Calculated properties

* HfO2, (001) film, about 8 Å thick: r2SCAN calculated bandgap energy 4.7 eV
* CoNiAl2 (P4/mmm), (110) surface, 11.9 Å film: r2SCAN calculated bandgap energy 0.0 eV
* ordered W0.5Mo0.5Te2 (Pmma): r²SCAN+rVV10 (remark: doubtful) conduction-band effective mass 0.47 m0
* Ir2NiPtSi4 (Pm), antimony atom occupying a silicon lattice site (site 2 of 4), 1 in 16: r2SCAN electronic density of states near the Fermi level (within about 0.4 eV) 0.236 states/eV per atom
* (1 0 0)-oriented ordered Mg0.5Zn0.5O surface (Cmmm), 7.9 Å film: r2SCAN E_vac − EF 6.1 eV
* SSeTe2Zn4 (Amm2): LDA hole effective mass (harmonic mean over directions) 0.220 m0, mixing enthalpy with respect to Amm2 Zn4S3Se and Amm2 Zn4Te3Se 29.58 meV per atom
* SnGe2 (P3m1), (11-20) surface, 8.5 Å film, hydrogen-capped: WC ionization potential 4.4 eV
* AgBr2K (P-3m1): PBE+D3 mean clamped-ion dielectric constant 3.665, directionally averaged long-wavelength refractive index 1.914, double refraction (ne − no) -0.082